Calculated properties

At the r²SCAN on HSE06 geometries level, a Tc_Al center in sapphire (alumina) (charge +1, spin 3/2, about C3 symmetry, nucleus: O with 3 Al at 1.88 to 2.05 Å and 1 Tc at 2.00 Å, 2.0 Å from the atom with the most spin, mean of 3 alike) shows a quadrupolar coupling constant χ of oxygen-17 of 2.64 MHz and a net unpaired spin inside the atomic Voronoi polyhedron of 0.069 electrons.

According to r²SCAN on HSE06 geometries, Lu_Hf-C_O in monoclinic hafnium oxide in P21/c (charge +2, spin 1/2, on the O site with 3 Hf at a mean 2.08 Å, about C1 symmetry, nucleus: O with 1 C at 1.41 Å and 3 Hf at 2.22 to 2.53 Å, 1.41 Å from the atom with the most spin) has a quadrupolar coupling constant χ of oxygen-17 of -7.70 MHz and a net unpaired spin inside the atomic Voronoi polyhedron of 0.086 electrons.

At the DD-PBE0 on HSE06 geometries level, Ta_Zr-Cl_O in monoclinic zirconia in P21/c (charge 0, spin 1, on the O site with 3 Zr at a mean 2.09 Å, about C1 symmetry, nucleus: O with 3 Zr at 2.15 to 2.21 Å and 1 Ta at 2.16 Å, 2.16 Å from the atom with the most spin) (remark: the sign means little, as η is near 1) shows a quadrupolar coupling constant χ of oxygen-17 of -0.76 MHz.